First-principles data

We ran r²SCAN on Zn₂CdS₃ (#36) (remark: doubtful: it includes the strain energy of another functional's geometry) and found that its energy of mixing from CdS and ZnS in the P63mc structure is 3.464 meV/atom.